Simulation summary

LaV2Ag [Cmmm] was studied in r²SCAN, where its density equals 6.71 g/cm³, its energy above competing phases equals 263 meV/atom, its cohesive energy equals 3.91 eV/atom and its states at Fermi level equals 0.67 per eV per atom.
Within r²SCAN+D4, trigonal GeSb$_{4}$Se$_{4}$ [P$\bar{3}$m1] is found to have a density of 5.78 g/cm³, an energy above competing phases of 43 meV/atom and a states at Fermi level of 0.08 per eV per atom.
Within r²SCAN+U, trigonal In$_{2}$CrO$_{3}$ [P$\bar{3}$] is found to have a density of 6.48 g/cm³, an energy above competing phases of 70 meV/atom and a states at Fermi level of 0.09 per eV per atom.
MoNi3As3 [Cm] was studied in r²SCAN+rVV10, where its density equals 8.50 g/cm³, its energy above competing phases equals 56 meV/atom, its cohesive energy equals 4.54 eV/atom and its states at Fermi level equals 0.51 per eV per atom.
rhombohedral MnSc$_{2}$HfSe$_{6}$ [R$\bar{3}$] was studied in r²SCAN+rVV10, where its density equals 5.62 g/cm³, its energy above competing phases equals 11 meV/atom and its cohesive energy equals 5.11 eV/atom.
orthorhombic MgTaNb$_{2}$S$_{6}$ [C222$_{1}$] (nonmagnetic calculation) was studied in r²SCAN+rVV10, where its density equals 5.21 g/cm³, its cohesive energy equals 5.63 eV/atom and its states at Fermi level equals 0.339 per eV per atom.
monoclinic Ti$_{2}$WO$_{7}$ [P2$_{1}$/c] (nonmagnetic calculation) was studied in r²SCAN+rVV10, where its density equals 5.99 g/cm³ and its cohesive energy equals 6.74 eV/atom.
Within r²SCAN+rVV10, monoclinic IrO$_{3}$F [P2$_{1}$/c] is found to have a density of 6.93 g/cm³, an energy above competing phases of 40 meV/atom, a cohesive energy of 4.26 eV/atom and a states at Fermi level of 0.38 per eV per atom.
tetragonal Co$_{2}$PdZn$_{2}$ [P4$_{1}$2$_{1}$2] was studied in r²SCAN, where its density equals 9.25 g/cm³, its energy above competing phases equals 127 meV/atom, its cohesive energy equals 3.44 eV/atom and its states at Fermi level equals 0.66 per eV per atom.
triclinic BaV$_{6}$O$_{16}$ [P$\bar{1}$] was studied in r²SCAN+U, where its density equals 3.36 g/cm³.
Within r²SCAN, FeRuPd2Al4 [P4/mmm] is found to have a density of 7.44 g/cm³, an energy above competing phases of 74 meV/atom, a cohesive energy of 4.88 eV/atom and a states at Fermi level of 0.31 per eV per atom.
trigonal Cu$_{5}$SeS$_{4}$ [P$\bar{3}$m1] was studied in r²SCAN+rVV10, where its density equals 5.09 g/cm³, its energy above competing phases equals 12 meV/atom, its cohesive energy equals 3.83 eV/atom and its states at Fermi level equals 0.42 per eV per atom.
Within r²SCAN+rVV10, tetragonal PtO$_{2}$(NO$_{2}$)(NO$_{3}$) [P4$_{2}$] is found to have a density of 4.24 g/cm³, an energy above competing phases of 67 meV/atom and a cohesive energy of 3.85 eV/atom.
rhombohedral LiCa$_{6}$Ni$_{3}$O$_{12}$ [R32] was studied in r²SCAN, where its density equals 4.18 g/cm³, its energy above competing phases equals 6 meV/atom and its cohesive energy equals 5.16 eV/atom.
Within r²SCAN, Fe3Pd4Au [P4/mmm] is found to have a density of 11.41 g/cm³, an energy above competing phases of 23 meV/atom, a cohesive energy of 4.35 eV/atom and a states at Fermi level of 0.62 per eV per atom.
monoclinic Ba$_{5}$CuC$_{2}$O$_{2}$ [P2/m] was studied in r²SCAN, where its density equals 4.13 g/cm³, its energy above competing phases equals 47 meV/atom, its cohesive energy equals 4.61 eV/atom and its states at Fermi level equals 0.32 per eV per atom.